DFT results

Compound & Symmetry & System & Functional & Remark & Result \\
\hline
Cd$_{3}$Hg$_{2}$Se$_{2}$Te$_{3}$ & Cm & (010) slab, film 9.0 angstroms in thickness & PET-MAD-S 1.6 (machine-learned potential) & - & surface energy γ 0.2 J/m2 \\
vanadium ruthenium germanide (V$_{2}$Ru$_{3}$Ge$_{2}$) & R3m & (11-20) slab, film 10.4 angstroms in thickness & HISS & doubtful & calculated E$_{g}$ (direct) 0.394 eV \\
intermetallic Ti$_{4}$Mn$_{3}$Pd & P4/mmm & - & BEEF-vdW & - & net magnetization 0.0 Bohr magnetons per atom \\
intermetallic AuCu$_{2}$Zn & I4/mmm & (100) slab, film 5.6 angstroms in thickness & HSE & - & density of states N(E) averaged over approximately E$_{F}$ ± 0.2 eV 0.265 states/eV per atom \\
tungsten titanium vanadium oxide (W$_{2}$TiVO$_{8}$) & Imm2 & neutral interstitial oxygen (O$_{i}$), supercell size: 36 atoms, reference: pure elements & N12 & doubtful: it includes the strain energy of another functional's geometry & formation energy 0.4 eV \\
Rb$_{2}$MgHF$_{3}$ & - & (100) surface slab, ~10 Å thick ({100} of the parent tetragonal lattice), outermost Rb replaced by Tl & HSEsol & - & ionization potential (IP) 5.8 eV \\
lanthanum yttrium lutetium nitride (LaY$_{2}$Lu$_{3}$N$_{6}$) & C2/m & - & r²SCAN & - & directionally averaged hole effective mass (harmonic mean) 0.397 m_e; G$_{VRH}$ 120.6 GPa; modulus of elasticity (Hill average) 291.4 GPa; Hill-averaged Poisson ratio 0.208; polycrystalline longitudinal sound velocity 6.119 km/s; transverse sound velocity v$_{t}$ of the polycrystalline aggregate 3.714 km/s \\
intermetallic PuRu & Pm-3m & - & GGA-PBEsol & doubtful & net magnetization 2.1 Bohr magnetons per atom \\